Task: estimate the GGA-PBEsol result for Mn substituting for Mo (8-fold site) in TaMo4 (space group I4/mmm) (1 in 20).
Answer: substitution energy E$_{sub}$ 0.77 eV

Task: estimate the r²SCAN+SOC result for the SrIrIn$_{2}$(0 0 1) surface (space group #63) (12.1 Å film).
Answer: theoretical VBM–CBM gap 0.00 eV

Q: What does GGA-PBEsol give for the Pt$_{2}$Cu(1 0 0) surface (space group #63) (3.8 Å film)?
A: The workfunction is 5.31 eV.

Task: estimate the r²SCAN result for the (010) surface of CdHgZn3Te5 (space group Cm) (6.6 Å film).
Answer: electron affinity 3.57 eV

Q: What does TM give for a cobalt-on-chromium substitution in TiCr$_{2}$ (space group #227) (25% Co)?
A: The density of states N(E) averaged over approximately E$_{F}$ ± 0.4 eV is 1.130 states/eV per atom.

Q: What does DFT-LDA give for a sheet of WReSSe$_{3}$ (space group #31) (1 layer) (remark: doubtful: it includes the strain energy of another functional's geometry)?
A: The formation energy from the elements is -0.40 eV per atom.

Task: estimate the r²SCAN result for La3BiIn4O12 (space group Pm).
Answer: effective mass of electrons 1.10 m0

Q: What does DD-PBE0 give for Cs2MgFeC6N6 (space group Fm-3m)?
A: The theoretical widest band gap in the vicinity of the Fermi level is 7.540 eV and the theoretical E$_{LUMO}$ − E$_{HOMO}$ is 7.540 eV.

Q: What does GGA-PBEsol give for the Mg$_{4}$IrPdIn$_{2}$(11$\bar{2}$0) surface (space group #187) (4.6 Å film)?
A: The density of states N(E) averaged over approximately E$_{F}$ ± 0.2 eV is 0.488 states/eV per atom.

Q: What does HISS give for the BaMgS$_{2}$(0 0 1) surface (space group #62) (6.9 Å film) (remark: doubtful: it includes the strain energy of another functional's geometry)?
A: The γ$_{surf}$ is 0.58 J/m2.

Task: estimate the TM result for Ti6NbBi (space group Amm2).
Answer: density of states N(E) averaged over approximately E$_{F}$ ± 0.4 eV 1.228 states/eV per atom

Task: estimate the GGA-PBEsol result for a (001) film of HfZr2Rh3 (about 15 Å thick (on the ordered crystal's own axes)).
Answer: lattice constant a 3.240 Å, unit-cell edge length b 4.343 Å, avg. NN distance r$_{NN}$ 2.692 Å and vertical distance between the top and bottom atoms 12.41 Å

Q: What does r²SCAN give for the Al$_{3}$PAs$_{2}$(1 0 0) surface (space group #36) (11.9 Å film)?
A: The γ$_{surf}$ is 0.81 J/m2.

Q: What does BEEF-vdW give for Mg substituting for Mn in MnZnGa2 (space group P4/mmm) (1 in 8) (remark: doubtful: it includes the strain energy of another functional's geometry)?
A: The substitution energy E$_{sub}$ is 0.23 eV.

Task: estimate the HSE12 result for BaAg$_{2}$ (space group #65) (remark: doubtful).
Answer: density of states N(E) averaged over approximately E$_{F}$ ± 0.4 eV 0.322 states/eV per atom

Task: estimate the HSE result for the Hf$_{2}$NbVN$_{4}$(0 1 0) surface (space group #8) (7.8 Å film).
Answer: workfunction 3.50 eV